Calculated properties

ordered InP0.25As0.25Sb0.5 in P-4m2, Ge_Sb, 1 in 8 by MACE-MPA-0 (machine-learned potential) → substitution energy 0.38 eV
scheelite LuVO4, (101) surface, 9.0 Å film by hybrid DFT (HSE06) → ionization potential 7.11 eV
La2Ir5B4 in Fmmm, Ru_Ir (site 2 of 3), 1 in 15 by hybrid DFT (HSE06) (remark: doubtful: it includes the strain energy of another functional's geometry) → substitution energy -0.09 eV
Sr2Pt4Al3Si in C222, neutral Pt vacancy (site 3 of 3), 30-atom cell, from the pure elements by DFT-PBEsol → defect formation enthalpy ΔHf 3.05 eV
Fe2Pd8Al in C2/m by PET-OMat-S (machine-learned potential) → cell volume per atom 14.7 Å3/atom
mullite-type Bi2Al4O9, Ge_O (site 3 of 4), 1 in 18 by DFT-PBEsol (remark: doubtful: the cell isn't fully relaxed) → substitution energy 8.97 eV
PtPd3Al3Ge in R3 by HISS → electronic density of states near the Fermi level (within about 0.4 eV) 0.205 states/eV per atom
TiIrAu in C2/m, Ag_Ir, 1 in 12 by SOGGA → electronic density of states near the Fermi level (within about 0.4 eV) 0.564 states/eV per atom
VCo2Ga3 in P4/mmm, (110) surface, 7.9 Å film by DFT (LDA) (remark: doubtful: it includes the strain energy of another functional's geometry) → specific surface energy 1.91 J/m^2
Sc5Rh2Au in Fmmm by DFT-PBEsol → electronic density of states near the Fermi level (within about 0.4 eV) 0.942 states/eV per atom
PdAu4 in I4/m by PET-OMAD-S (machine-learned potential) → single-crystal elastic constant C44 42.61 GPa, max. Γ phonon freq. (computed cell) 154.0 cm⁻¹, Poisson's ratio (Hill) 0.414, speed of sound (longitudinal, polycrystalline) 3.430 km/s, transverse acoustic velocity vT in polycrystalline form 1.311 km/s, elastic-constant Debye temperature TD 174.3 K
TiSi3O8 in C2, neutral Vac_O (site 1 of 4), 24-atom cell by DFT-PBEsol → mean outward relaxation of the nearest neighbours around the defect -0.352 angstrom, displacement d_max of the most displaced host atom 0.627 angstrom